First-principles data

Compound & System & Theory & Remark & Result \\
\hline
one Cl atom replacing one O atom in amorphous In-Ga-Zn oxide (In:Ga:Zn atomic ratio 5:1:3) & mean over sites & HSE06 & a learned potential made the glass; not checked against measurements; the sites that gave a value needn't be typical; some of the neutral vacancies are shallow in r2SCAN, and may ionise in a larger cell & Fermi level, counted upwards from the conduction band minimum, at which the ion takes two electrons and parts into a neutral O vacancy and a distant ion (charge +1) 0.58 eV \\
layered hexagonal GaN doped with 4.17 cat% Fe, held flat & stress-free, one quasi-random Ga46Fe2N48 cell & HSE06 on r2SCAN+rVV10 geometries & not checked against measurements & highest filled level relative to the wurtzite phase's (aligned at the anions) 0.40 eV; lowest empty level relative to the wurtzite phase's (aligned at the anions) 0.00 eV \\